Simulation summary

orthorhombic thorium germanide (ThGe2) (space group No. 65); DFT-r2SCAN; DOS near EF (about ±0.4 eV) 0.369 states/eV per atom
ZrTa3C4 (space group Pm-3m), B substituting for C (next to 4 Ta and 2 Zr), 1 in 16; r2SCAN+D3(BJ)-ATM (remark: doubtful); DOS near EF (about ±0.4 eV) 0.289 states/eV per atom
cubic intermetallic LiPt2 (space group No. 227), Mg substituting for Li (MgLi), substituted fraction x = 1/8; DFT (LDA); DOS near EF (about ±0.4 eV) 0.368 states/eV per atom
orthorhombic Al4NAs2Sb (space group No. 25), Si substituting for As (SiAs) (site 1 of 2), substituted fraction x = 1/8; DFT-PBEsol; DOS near EF (about ±0.4 eV) 0.136 states/eV per atom
1T-PtSe2, Cl substituting for Se (ClSe), biaxial ε∥ = -2% on (0001), doping level 1/18; PBE+D3(BJ); DOS near EF (about ±0.4 eV) 0.300 states/eV per atom
La3Al11 (space group C2/m); rev-vdW-DF2; DOS near EF (about ±0.4 eV) 0.350 states/eV per atom
hexagonal titanium molybdenum nitride (TiMoN2) (space group No. 174), Hf substituting for Ti (HfTi) (site 1 of 3), doped with 11.1% hafnium; DFT-PBE; DOS near EF (about ±0.4 eV) 0.194 states/eV per atom
trigonal MoSi3C4 (space group No. 156), neutral missing C atom (VC) (site 1 of 4), 32-atom supercell; DFT (LDA) (remark: doubtful: the average over energy may be far from the value at the Fermi level itself, and can even change the other way); DOS near EF (about ±0.4 eV) 0.322 states/eV per atom